Simulation summary

We ran r2SCAN on Fe3Co (Cmmm) and found that its on-site magnetic moment m_Co is 2.04 μB.
When NaEuW2O8 (I-4) is calculated with r2SCAN, the on-site magnetic moment m_Eu is 5.98 μB.
We ran r2SCAN on Sc5Ga2Te (I4/mcm) and found that its on-site magnetic moment m_Ga is -0.03 μB.
When LiNpCu2P2 (P-3m1) is calculated with r2SCAN, the on-site magnetic moment m_Np is 3.62 μB and the on-site magnetic moment m_P is -0.04 μB.
When CeCl3·7H2O (P-1) is calculated with r2SCAN+rVV10, the on-site magnetic moment m_Ce is 0.96 μB.
We ran r2SCAN on MnNi14As (P4/mmm) and found that its on-site magnetic moment m_Mn is 3.55 μB and its on-site magnetic moment m_As is 0.04 μB.
We ran r2SCAN+U on Sr2FeHfO6 (P4/mmm) and found that its on-site magnetic moment m_Fe is 3.44 μB.
When KNaPaBr6 (P-31c) is calculated with r2SCAN+rVV10, the on-site magnetic moment m_Pa is 0.97 μB.
When CeCo2CmO6 (P2_1) is calculated with r2SCAN+U, the Cm magnetic moment is 6.33 μB.
When Ni2V3W(PO4)6 (P1) is calculated with r2SCAN+U, the on-site magnetic moment m_W is -0.44 μB.
When MnZn2Ga (P4/mmm) is calculated with r2SCAN, the on-site magnetic moment m_Mn is 3.42 μB, the on-site magnetic moment m_Zn is -0.07 μB and the on-site magnetic moment m_Ga is -0.11 μB.
When UIBr6 (C2/m) is calculated with r2SCAN+rVV10, the on-site magnetic moment m_U is 1.19 μB.
We ran r2SCAN on Sr2Cu2PuS5 (C2/m) and found that its on-site magnetic moment m_Cu is -0.08 μB and its on-site magnetic moment m_Pu is 4.19 μB.
When YBiPuO2 (I4mm) is calculated with r2SCAN, the on-site magnetic moment m_Bi is -0.05 μB and the on-site magnetic moment m_Pu is 4.21 μB.
We ran r2SCAN on Fe5Ni2 (I4/mmm) and found that its on-site magnetic moment m_Ni is 0.83 μB.
We ran r2SCAN on Y6MnAl2 (P-62m) and found that its on-site magnetic moment m_Mn is 4.00 μB and its on-site magnetic moment m_Al is 0.08 μB.